Computed values

strontium difluoride (No. 62), sulfur dopant on a fluorine site (3-fold site), sublattice concentration 1/16 by AM05 => net spin magnetic moment per cell 1 μ_B, largest local spin magnetic moment μ_spin 0.709 μ_B
pyrite-type HAlO2, fluorine dopant on an oxygen site, sublattice concentration 1/16 by PBE+D3 (remark: doubtful) => net spin magnetic moment per cell 0.000 μ_B, largest local spin magnetic moment μ_spin 0.000 μ_B
SiO2 (P1), B substituting for Si (site 3 of 4), 1 in 8 by GGA-PBE => net spin magnetic moment per cell 1 μ_B, largest local spin magnetic moment μ_spin 0.308 μ_B
β-trisilicon tetranitride, neutral nitrogen interstitial, 28-atom simulation cell by revPBE => net spin magnetic moment per cell 1 μ_B, largest local spin magnetic moment μ_spin 0.379 μ_B
dirubidium molybdate (No. 2), vanadium dopant on a molybdenum site, sublattice concentration 1/4 by optB88-vdW => net spin magnetic moment per cell 1 μ_B, largest local spin magnetic moment μ_spin 0.344 μ_B
thortveitite-type manganese(II) pyrovanadate, titanium dopant on a vanadium site, 25% Ti doping by r²SCAN => net spin magnetic moment per cell 19 μ_B, largest local spin magnetic moment μ_spin 4.421 μ_B
SrHfO3 (Pnma), neutral Sr vacancy, 40-atom cell by r²SCAN => net spin magnetic moment per cell 2 μ_B, largest local spin magnetic moment μ_spin 0.186 μ_B
Hf1 O4 Sn1 (No. 65), bismuth dopant on a tin site, doped at 1 in 4, biaxially strained by +3% in the (001) plane (tetragonal {001}) by LDA (remark: doubtful) => net spin magnetic moment per cell 0.000 μ_B, largest local spin magnetic moment μ_spin 0.000 μ_B
defect chalcopyrite zinc gallium sulfide (No. 82), antimony dopant on a zinc site, sublattice concentration 1/5 by PBEsol+D3 => net spin magnetic moment per cell 1 μ_B, largest local spin magnetic moment μ_spin 0.503 μ_B
ZnAl6SnN8 (Pm), neutral N vacancy (site 4 of 6), 32-atom cell by PBE+D3(BJ) => net spin magnetic moment per cell 1 μ_B, largest local spin magnetic moment μ_spin 0.105 μ_B
Cd3S2Se (I-4m2), P substituting for Se, 1 in 5 by r2SCAN+D3(BJ) => net spin magnetic moment per cell 1 μ_B, largest local spin magnetic moment μ_spin 0.243 μ_B
ice VIII (dihydrogen monoxide), nitrogen dopant on an oxygen site, 25% N doping by r²SCAN => net spin magnetic moment per cell 1 μ_B, largest local spin magnetic moment μ_spin 0.258 μ_B